{"compound": "AsIn3P2", "space_group": "P-3m1, No. 164", "system": "selenium at the phosphorus position (Se_P), 1 in 8", "method": "AM05", "substitution energy [eV]": -1.06}
{"compound": "Ta6SnPb", "space_group": "Pm-3", "system": "neutral Ta-on-Sn antisite, 32-atom cell", "method": "PW91", "remark": "doubtful: the average over energy may be far from the value at the Fermi level itself, and can even change the other way", "density of states within about 0.4 eV of the Fermi level [states/eV per atom]": 0.877}
{"compound": "ordered Ba0.25Sr0.75F2", "space_group": "Pm-3m, No. 221", "system": "neutral interstitial barium (Ba_i), 24-atom cell, from the pure elements", "method": "r2SCAN", "formation energy [eV]": 4.68}
{"compound": "NbW2(001) surface", "space_group": "I4/mmm, No. 139", "system": "9.7 Å film", "method": "PET-OMat-S (machine-learned potential)", "surface energy [J/m2]": 4.17}
{"compound": "ordered Ta0.6Nb0.4C", "space_group": "C2/m, No. 12", "system": "neutral niobium monovacancy (V_Nb), 30-atom cell, from the pure elements", "method": "MACE-MPA-0 (machine-learned potential)", "formation energy [eV]": 3.89}
{"compound": "Cu2Te2Tl", "space_group": "I4/mmm, No. 139", "system": "neutral interstitial copper (Cu_i), 25-atom cell", "method": "r2SCAN", "density of states within about 0.4 eV of the Fermi level [states/eV per atom]": 0.340}
{"compound": "Co2HfSi2(100) surface", "space_group": "I4/mmm, No. 139", "system": "7.5 Å film", "method": "WC", "remark": "doubtful: it includes the strain energy of another functional's geometry", "surface energy [J/m2]": 2.96}
{"compound": "ordered NaTa0.5Nb0.5O3", "space_group": "R3, No. 146", "method": "PBEsol", "remark": "doubtful", "hole mass (harmonic mean over directions) [m_e]": 4.643}
{"compound": "ScAlN2", "space_group": "P3m1", "system": "neutral Sc-on-Al antisite, 36-atom cell, from the pure elements", "method": "PBE", "remark": "doubtful: it includes the strain energy of another functional's geometry", "formation energy [eV]": -1.03}
{"compound": "MoTaW(110) surface", "space_group": "I4mm, No. 107", "system": "6.7 Å film", "method": "PBE", "work function [eV]": 4.32}
{"compound": "ThRhAl", "space_group": "P-62m", "method": "SevenNet-0 (machine-learned potential)", "bulk modulus [GPa]": 121}
{"compound": "SnSi5Ge5C", "space_group": "Pm", "method": "PET-MAD-S 1.6 (machine-learned potential)", "formation energy [eV/atom]": 0.22}
{"compound": "Co3Pb2SnTh3", "space_group": "Amm2, No. 38", "method": "r2SCAN", "formation energy [eV/atom]": -0.31}
{"compound": "Al4Mg(001) surface", "space_group": "C2/m, No. 12", "system": "18.7 Å film", "method": "PBEsol", "theoretical band gap [eV]": 0.00}
{"compound": "NbS2Se2Tl3", "space_group": "Fmm2, No. 42", "system": "neutral sulfur antisite on the thallium site (S_Tl) (6-fold site), 32-atom cell, from the pure elements", "method": "PET-OMat-S (machine-learned potential)", "formation energy [eV]": 1.21}
{"compound": "BiGeSbTe4", "space_group": "R3m, No. 160", "system": "2D slab, 2 layers", "experiment": "bulk BiGeSbTe4 (trigonal, R-3m): band gap 0.2 eV", "method": "LDA", "theoretical smallest direct gap [eV]": 0.466}